First-principles data

Crystal; Symmetry; Case; Method; Result
Zr6PtIn; Pm-3; -; r²SCAN; density of states within about 0.4 eV of the Fermi level 0.970 states/eV per atom
LaNb2Al4; I4/mmm; neutral La-on-Nb antisite, 28-atom cell; r2SCAN+SOC; density of states within about 0.4 eV of the Fermi level 0.585 states/eV per atom
orthorhombic UScS3; Cmcm, orthorhombic; Cd substituting for Sc (Cd_{Sc}), 1 in 6; N12; "density of states within about 0.4 eV of the Fermi level 0.945 states/eV per atom; spin polarisation near the Fermi level 82.85 %; net spin moment of the cell 15.43 μB; largest spin moment on one atom 2.433 μB"
orthorhombic ordered CaGa0.5Al0.5; Cmcm, orthorhombic; neutral interstitial H atom (H_{i}), 32-atom cell; PBEsol; density of states within about 0.4 eV of the Fermi level 0.587 states/eV per atom
monoclinic Y6PSb5; C2/m, monoclinic; -; HSE06; density of states within about 0.4 eV of the Fermi level 0.103 states/eV per atom
tetragonal ScTiPd2; P4/mmm, tetragonal; neutral missing Pd atom (v_{Pd}), 32-atom cell; HISS; density of states within about 0.4 eV of the Fermi level 0.610 states/eV per atom
orthorhombic TaW3N4; Pmm2, orthorhombic; -; r2SCAN+D3(BJ)+SOC; density of states within about 0.4 eV of the Fermi level 0.442 states/eV per atom
orthorhombic MnGa2SbO8; Cmmm, orthorhombic; neutral missing O atom (v_{O}) (next to 1 Ga, 1 Mn and 1 Sb), 24-atom cell; HSE06; "density of states within about 0.4 eV of the Fermi level 0.000 states/eV per atom; net spin moment of the cell 6 μB; largest spin moment on one atom 2.744 μB"
orthorhombic SrLa3Ti4O12; Pmm2, orthorhombic; Cl substituting for O (Cl_{O}) (site 2 of 6), 1 in 24; HSE12; density of states within about 0.4 eV of the Fermi level 0.207 states/eV per atom
tetragonal Mg14YSc; P4/mmm, tetragonal; neutral Y antisite on the Sc site (Y_{Sc}), 64-atom cell; PBEsol; density of states within about 0.4 eV of the Fermi level 0.507 states/eV per atom
tetragonal FePdAl2; P4/mmm, tetragonal; -; PBEsol; density of states within about 0.4 eV of the Fermi level 0.420 states/eV per atom
tetragonal Ir (iridium); I4/mmm, tetragonal; Re substitutional (Re_{Ir}), 1 in 36; vdW-DF-cx; density of states within about 0.4 eV of the Fermi level 0.939 states/eV per atom
cubic NbCr4Ga; F-43m, cubic; -; optB88-vdW; density of states within about 0.4 eV of the Fermi level 0.651 states/eV per atom
monoclinic ordered ZrMoSi0.25Ge0.75; Pm, monoclinic; -; HSE06; density of states within about 0.4 eV of the Fermi level 0.349 states/eV per atom
rhombohedral Ta2CrFe3; R-3m, rhombohedral; -; PBEsol; "density of states within about 0.4 eV of the Fermi level 1.286 states/eV per atom; spin polarisation near the Fermi level -9.09 %; largest spin moment on one atom 0.457 μB"
tetragonal ZrPd2Si2; I4/mmm, tetragonal; As substituting for Si (As_{Si}), 1 in 10; PBEsol; density of states within about 0.4 eV of the Fermi level 0.499 states/eV per atom